compound	symmetry	system	functional	remark	result	measured
ordered Ba0.5Ca0.5S	R-3m	-	r²SCAN	-	net moment 0.00 μB/atom	-
ordered CaSe0.5S0.5	P3m1	-	r²SCAN+rVV10	-	shear modulus 40 GPa; Young's modulus 97 GPa	-
KBaSrYTi4O12	P2/c	-	HSE06	-	net moment 0.00 μB/atom	-
BaLaZr2SbO5	P4/nmm	-	r²SCAN	-	energy of formation -3.11 eV/atom	-
Ca7Sc2O10	C2/m	-	r²SCAN	-	net moment 0.00 μB/atom	-
RbPt3In5Ga	Pmmn	-	r²SCAN+rVV10, from the elastic constants	-	longitudinal sound speed of a polycrystal 2.71 km/s; shear sound speed of a polycrystal 1.38 km/s; Debye temperature from the elastic constants 154 K	-
Ti3Ni20B6	Fm-3m	(311) surface, no spin	r²SCAN	-	surface energy 2.73 J/m2	-
Nb2PtTe4	C2/m	-	r²SCAN	-	net moment 0.00 μB/atom	-
Er5Pd2Cu2(1 0 9)	I4/mmm	-	r²SCAN	-	surface energy 1.12 J/m2	-
SeO2	P42/mbc	-	DD-RSH-CAM with spin-orbit coupling	-	calculated band gap 6.66 eV	-
AlIrCl6	C2	gap: HSE06	the Bethe-Salpeter equation (on r²SCAN's bands, from HSE06's gap)	-	photon energy of the first bright exciton (counted from HSE06's gap) 3.30 eV	-
Li3SbSe4	Pna21	-	r²SCAN+rVV10	-	volume 24.7 Å³/atom	-
AcCuTe2	R-3m	-	r²SCAN+rVV10	-	calculated band gap 1.95 eV	-
W8TcSi	Pmma	-	r²SCAN	-	shear modulus 161 GPa; Young's modulus 411 GPa	-
KHf2TiN4	Pm	-	r²SCAN	-	density 8.21 g/cm³; energy above competing phases 90 meV/atom; cohesive energy 6.28 eV/atom; states at Fermi level 0.20 per eV per atom	-
Bi(TeO3)I	Pmn21	-	HSE06	-	calculated band gap 3.51 eV	-
Al3SiCN3	Cmc21	-	HSE06	-	calculated least direct gap 4.69 eV	-
Ti2P3	P63/mmc	-	r²SCAN	-	energy of formation -0.84 eV/atom	-
NaCu3O4	Pm-3n	-	r²SCAN+U	-	density 5.78 g/cm³; energy above competing phases 64 meV/atom; states at Fermi level 0.19 per eV per atom	-
chalcopyrite BeCN2	-	H_i	r²SCAN, against HSE06's band edges	-	defect's donor level, below the conduction-band bottom 1.59 eV; defect's acceptor level, above the valence-band top 3.59 eV; defect's deepest level, from the nearer band edge 1.59 eV; formation energy of interstitial H⁺ at the valence-band top 0.91 eV	-
Cu2O	C2/m	(40-1) surface	r²SCAN+U+rVV10	may be polar	surface energy 1.13 J/m2	-
Sn5Se4	P21/c	-	r²SCAN+rVV10	-	volume 28.8 Å³/atom	-
sulfuryl azide fluoride (N3SO2F)	Cc	-	r²SCAN+rVV10	-	bulk modulus 13 GPa	-
Na2Y14IrO14I14Br5	P-1	-	r²SCAN	-	volume 26.0 Å³/atom	-
fluorite-type praseodymium dihydride	-	without spin polarization	r²SCAN+rVV10	-	energy of formation -0.74 eV/atom	PrH2 (Fm-3m): formation enthalpy -47.4 kcal/mol (298 K)
Rh3BO6(1 2 0)	Pnma	-	r²SCAN	may be polar	surface energy 1.56 J/m2	-
MgSbTe2I	R-3m	-	r²SCAN+rVV10	-	energy of formation -0.62 eV/atom	-
Ta5S2	I4/mmm	-	r²SCAN	-	shear modulus 53 GPa; Young's modulus 132 GPa	-
Ni13Pd2Al4Si	P4/m	neutral Al vacancy	r²SCAN	-	change of the net moment by a vacancy 1.65 μB	-
NaSr15Ir8Ta8O48	P1	Va_O^{0}	r²SCAN	-	change of the net moment by a vacancy 0.00 μB	-
Li2Mo2Se3	P-1	-	HSE06	-	calculated band gap 2.00 eV	-
Ra2PO2N2H	P212121	-	r²SCAN+D4	-	density 7.37 g/cm³; energy above competing phases 20 meV/atom	-